First-principles data

Calculations on the densely packed step exposing a triangular microfacet (step B) on the (111) facet of Al in Fm-3m, #225 (unreconstructed, one layer high, from the vicinal (221) surface with terraces 8.2 Å wide) with LDA on rescaled PBEsol geometries (remark: the same calculation in r2SCAN+rVV10 missed its lab check) yield an E$_{step}$ per period along the step of 260 meV and a step energy per unit length of 92.2 meV/Å.
With r2SCAN+rVV10 on rescaled PBEsol geometries, we obtain for the A-type step on the (111) surface of CoSi$_{2}$ (fluorite structure, unreconstructed, terrace ending in a whole Si-Co-Si layer, one layer high, from the vicinal (335) surface with terraces 11.9 Å wide, third lowest-energy edge termination in PBEsol at midway chemical potentials, whose least coordinated atom is Co with 4 neighbours, with 1 fewer Si atom per period than the crystal and its terraces would have) (remark: this method missed its lab check) a step formation energy per period at chemical potentials midway between the elemental limits of 1548 meV, a step energy per unit length at chemical potentials midway between the pure-element limits of 412.6 meV/Å, a step formation energy per period in the Co-rich limit (μ_Co of pure Co) of 1224 meV and a step formation energy per period in the Si-rich limit (μ_Si of pure Si) of 1872 meV.
With LDA on rescaled PBEsol geometries, we obtain for the step along [011] on the Al-ended (100) surface of RuAl in Pm-3m (unreconstructed, one layer high, from the vicinal (2 -1 1) surface with terraces 4.2 Å wide, second lowest-energy edge termination in PBEsol at midway chemical potentials, whose least coordinated atom is Al with 4 neighbours, with 1 more Al atom per period than the crystal and its terraces would have) (remark: the same calculation in r2SCAN+rVV10 missed its lab check) a step formation energy per period at chemical potentials midway between the elemental limits of 1884 meV, a step energy per unit length at chemical potentials midway between the pure-element limits of 449.9 meV/Å, a step formation energy per period in the Ru-rich limit (μ_Ru of pure Ru) of 2512 meV and a step formation energy per period in the Al-rich limit (μ_Al of pure Al) of 1256 meV.
With PBEsol, we obtain for the densely packed step exposing a triangular microfacet (step B) on the (111) facet of Al$_{3}$Sc (L12 structure, unreconstructed, one layer high, from the vicinal (332) surface with terraces 13.3 Å wide, lowest-energy edge termination in PBEsol at midway chemical potentials, whose least coordinated atom is Al with 7 neighbours, with 0.33 fewer Sc atoms per period than the crystal and its terraces would have) (remark: the same calculation in r2SCAN+rVV10 missed its lab check) a step formation energy per period at chemical potentials midway between the elemental limits of 612 meV, a step energy per unit length at chemical potentials midway between the pure-element limits of 106.2 meV/Å, a step formation energy per period in the Al-rich limit (μ_Al of pure Al) of 298 meV and a step formation energy per period in the Sc-rich limit (μ_Sc of pure Sc) of 925 meV.
With PBEsol, we obtain for the [-12-10]-oriented step edge, as found on vicinal surfaces inclined toward (0001), on the (10-11) face of Ru in P6$_{3}$/mmc, #194 (unreconstructed, terrace ending in a close pair of planes, one layer high, from the vicinal (10-12) surface with terraces 6.0 Å wide, lowest-energy edge termination in PBEsol, whose least coordinated atom is Ru with 7 neighbours) (remark: the same calculation in r2SCAN+rVV10 missed its lab check; depends on the convention for the terraces' area, here their perpendicular projection) an E$_{step}$ per period along the step of 412 meV and a step energy per unit length of 153.4 meV/Å.
Calculations on the densely packed step exposing a triangular microfacet (step B) on the (111) facet of NiSi$_{2}$ (fluorite structure, unreconstructed, terrace ending in a whole Si-Ni-Si layer, one layer high, from the vicinal (110) surface with terraces 4.4 Å wide, lowest-energy edge termination in PBEsol at midway chemical potentials, whose least coordinated atom is Ni with 6 neighbours, stoichiometric) with r2SCAN+rVV10 on rescaled PBEsol geometries (remark: this method missed its lab check) yield an E$_{step}$ per period along the step of 410 meV and a step energy per unit length of 107.8 meV/Å.
Calculations on the densely packed step exposing a triangular microfacet (step B) on the (111) facet of Cu in Fm-3m, #225 (unreconstructed, one layer high, from the vicinal (331) surface with terraces 5.1 Å wide) with PBEsol (remark: the same calculation in r2SCAN+rVV10 missed its lab check) yield an E$_{step}$ per period along the step of 316 meV and a step energy per unit length of 125.2 meV/Å.
Calculations on the [01-1]-oriented step edge, as found on vicinal surfaces inclined toward (111), on the (211) face of Mo in Im-3m, #229 (unreconstructed, one layer high, from the vicinal (855) surface with terraces 11.7 Å wide) with r2SCAN+rVV10 on rescaled PBEsol geometries (remark: this method missed its lab check; depends on the convention for the terraces' area, here their perpendicular projection) yield an E$_{step}$ per period along the step of 362 meV and a step energy per unit length of 81.3 meV/Å.
Calculations on the surface step with line direction [001] on the (110) plane of NiAl in Pm-3m, #221 (unreconstructed, one layer high, from the vicinal (320) surface with terraces 10.1 Å wide, lowest-energy edge termination in PBEsol at midway chemical potentials, whose least coordinated atom is Al with 8 neighbours, with 0.5 more Al atoms per period than the crystal and its terraces would have) with PBEsol (remark: the same calculation in r2SCAN+rVV10 missed its lab check) yield a step formation energy per period at chemical potentials midway between the elemental limits of 298 meV, a step energy per unit length at chemical potentials midway between the pure-element limits of 103.9 meV/Å, a step formation energy per period in the Ni-rich limit (μ_Ni of pure Ni) of 637 meV and a step formation energy per period in the Al-rich limit (μ_Al of pure Al) of -42 meV.
With r2SCAN+rVV10 on rescaled PBEsol geometries, we obtain for the surface step with line direction [011] on the (100) plane of Ir in Fm-3m, #225 (unreconstructed, one layer high, from the vicinal (7 -1 1) surface with terraces 9.5 Å wide) (remark: this method missed its lab check) an E$_{step}$ per period along the step of 197 meV and a step energy per unit length of 72.5 meV/Å.
With r2SCAN+rVV10 on rescaled PBEsol geometries, we obtain for the surface step with line direction [1-10] on the (110) plane of WSi$_{2}$ (C11b structure, unreconstructed, one layer high, from the vicinal (3 3 -2) surface with terraces 11.7 Å wide, third lowest-energy edge termination in PBEsol at midway chemical potentials, whose least coordinated atom is W with 5 neighbours, with 1 fewer Si atom per period than the crystal and its terraces would have) (remark: this method missed its lab check; the unreconstructed terrace may be unstable against steps) a step formation energy per period at chemical potentials midway between the elemental limits of 1772 meV, a step energy per unit length at chemical potentials midway between the pure-element limits of 390.4 meV/Å, a step formation energy per period in the W-rich limit (μ_W of pure W) of 1525 meV and a step formation energy per period in the Si-rich limit (μ_Si of pure Si) of 2019 meV.
With r2SCAN+rVV10 on rescaled PBEsol geometries, we obtain for the surface step with line direction [011] on the (100) plane of TiN in Fm-3m, #225 (unreconstructed, one layer high, from the vicinal (5 -1 1) surface with terraces 7.4 Å wide, lowest-energy edge termination in PBEsol at midway chemical potentials, whose least coordinated atom is N with 3 neighbours, with 0.5 more N atoms per period than the crystal and its terraces would have) (remark: this method missed its lab check) a step formation energy per period at chemical potentials midway between the elemental limits of 887 meV, a step energy per unit length at chemical potentials midway between the pure-element limits of 296.3 meV/Å, a step formation energy per period in the Ti-rich limit (μ_Ti of pure Ti) of 1910 meV and a step formation energy per period in the N-rich limit (μ_N of pure N) of -136 meV.
Calculations on the open [11-2] step on the (111) surface of Rh in Fm-3m, #225 (unreconstructed, one layer high, from the vicinal (132) surface with terraces 5.3 Å wide) with LDA on rescaled PBEsol geometries (remark: the same calculation in r2SCAN+rVV10 missed its lab check) yield an E$_{step}$ per period along the step of 1184 meV and a step energy per unit length of 257.5 meV/Å.